With r²SCAN+rVV10, we obtain for the etch step (*Ge)(*GeH)GeBr2 → the surface without it + GeBr2(g) (GeBr2 leaving; once the site has reacted with 1 HBr) on H-Ge(110) surface with each top Ge atom singly terminated (1.36 nm² cell) a ZPE correction to Ea of -0.06 eV and a zero-point energy change of reaction, to the separated products of -0.04 eV.